Computed values

| Crystal | Space group | Case | Theory | Remark | E_f [eV] |
|---|---|---|---|---|---|
| orthorhombic GaInAsSb | Pmn21 | neutral missing gallium atom, relative to the pure elements, supercell of 32 atoms | r²SCAN+SOC | doubtful: it includes the strain energy of another functional's geometry | 2.79 |
| NaCrSe2 | P-3m1 | neutral Se vacancy, 36-atom cell, from the pure elements | PBEsol | - | 2.99 |
| trigonal PtCaGe | P31m | neutral platinum interstitial, relative to the pure elements, supercell of 27 atoms | r2SCAN | - | 0.87 |
| CsRbPdS2 | Imm2 | neutral Rb interstitial, 35-atom cell, from the pure elements | r2SCAN | - | 1.70 |
| monoclinic Bi2Sb2STe5 | Cm | neutral sulfur-on-antimony antisite (site 2 of 2), relative to the pure elements, supercell of 30 atoms | MACE-MPA-0+D3(BJ) (machine-learned potential) | - | 1.05 |
| orthorhombic BiInMg | Pnma | neutral bismuth-on-indium antisite, relative to the pure elements, supercell of 24 atoms | HSE06 | doubtful: it includes the strain energy of another functional's geometry | 0.65 |
| rhombohedral Ga6InP3As4 | R3m | neutral phosphorus-on-gallium antisite (site 4 of 6), relative to the pure elements, supercell of 42 atoms | LDA | doubtful: it includes the strain energy of another functional's geometry | 2.38 |
| AgTlS | Pnma | neutral Cu interstitial, 24-atom cell, from the pure elements | LDA | doubtful: it includes the strain energy of another functional's geometry | 0.61 |
| cubic Mo15Nb | Pm-3m | neutral missing molybdenum atom (site 2 of 4), supercell size: 32 atoms, chemical potential limit: Mo-rich | r²SCAN+D3(BJ)-ATM | - | 3.41 |
| tetragonal Al8Mn4Sc | I4/mmm | neutral aluminum-on-manganese antisite, relative to the pure elements, supercell of 26 atoms | SevenNet-0 (machine-learned potential) | - | 0.21 |
| monoclinic Ga3InAs3Sb | Pm | neutral missing arsenic atom (next to 3 Ga and 1 In), relative to the pure elements, supercell of 32 atoms | HSE06 | doubtful: it includes the strain energy of another functional's geometry | 3.21 |
| Nb2RhCo2 | P4/mbm | neutral Nb-on-Rh antisite, 30-atom cell, from the pure elements | AM05 | doubtful: it includes the strain energy of another functional's geometry | 0.59 |
| tetragonal Ir5Ru4 | I4/mmm | neutral missing iridium atom (next to 6 Ir and 6 Ru), supercell size: 27 atoms, chemical potential limit: Ru-rich | r²SCAN+SOC | doubtful: it includes the strain energy of another functional's geometry | 2.55 |
| Ni3Si | I4/mmm | neutral Si vacancy, 32-atom cell, Ni-rich | r2SCAN | - | 1.58 |
| hexagonal Y2CN2O2 | P63/mmc | neutral missing carbon atom, relative to the pure elements, supercell of 42 atoms | PBEsol | - | 3.48 |
| hexagonal GaAu2Y3Mg3 | P-62m | neutral missing yttrium atom, relative to the pure elements, supercell of 27 atoms | rev-vdW-DF2 | doubtful: it includes the strain energy of another functional's geometry | 2.66 |
| tetragonal PdPt14Ru | P4/mmm | neutral missing platinum atom (site 1 of 5), relative to the pure elements, supercell of 32 atoms | r2SCAN | - | 0.43 |
| hexagonal Ta3MgB8 | P6/mmm | neutral hydrogen interstitial defect, relative to the pure elements, supercell of 48 atoms | HSE06 | doubtful: it includes the strain energy of another functional's geometry | 0.97 |
| tetragonal Cr4ZnCuS8 | I-4m2 | neutral copper interstitial, relative to the pure elements, supercell of 28 atoms | PBEsol | - | 0.84 |
| tetragonal BiYO2F2 | P-4m2 | neutral oxygen interstitial, relative to the pure elements, supercell of 24 atoms | HSE06 | - | 1.26 |
| monoclinic ZrY2CaAs4 | P2/m | neutral calcium-on-zirconium antisite, relative to the pure elements, supercell of 32 atoms | LDA | doubtful: it includes the strain energy of another functional's geometry | 0.38 |
| Sc5Se4S | Immm | neutral Se vacancy (site 2 of 2), 30-atom cell, from the pure elements | PBEsol | - | 3.58 |
| tetragonal NiIr9Ru2 | P4/mmm | neutral missing nickel atom, relative to the pure elements, supercell of 48 atoms | PBEsol | - | 1.96 |
| orthorhombic Ni3PtCo4 | Pmma | neutral missing cobalt atom (site 2 of 2), relative to the pure elements, supercell of 32 atoms | N12 | doubtful: it includes the strain energy of another functional's geometry | 1.65 |
| monoclinic Ti5Te8 | C2/m | neutral missing tellurium atom (site 2 of 3), supercell size: 26 atoms, chemical potential limit: Te-rich | HSE06 | doubtful: it includes the strain energy of another functional's geometry | 2.57 |
| monoclinic InPdPt | C2/m | neutral missing platinum atom (next to 6 In, 4 Pd and 2 Pt), relative to the pure elements, supercell of 36 atoms | r2SCAN | - | 1.28 |
| tetragonal PdNbTi2 | P4/mmm | neutral missing niobium atom, relative to the pure elements, supercell of 32 atoms | SevenNet-0 (machine-learned potential) | - | 2.12 |
| In7GaTe3Se5 | P3m1 | neutral Se vacancy (site 2 of 5), 48-atom cell, from the pure elements | r²SCAN+D3(BJ) | - | 2.87 |
| triclinic ZnHgCdSe3 | P1 | neutral cadmium-on-mercury antisite (site 1 of 2), relative to the pure elements, supercell of 24 atoms | r2SCAN | doubtful: it includes the strain energy of another functional's geometry | -1.07 |
| tetragonal Al4AgTi5 | P4/mmm | neutral missing silver atom, relative to the pure elements, supercell of 40 atoms | r2SCAN | - | 1.60 |
| orthorhombic Mo2WTi3B4 | Amm2 | neutral missing molybdenum atom, relative to the pure elements, supercell of 30 atoms | HSE06 | doubtful: it includes the strain energy of another functional's geometry | 5.20 |
| Cs3As | P63cm | neutral As vacancy, 24-atom cell, Cs-rich | r²SCAN+rVV10 | - | 0.95 |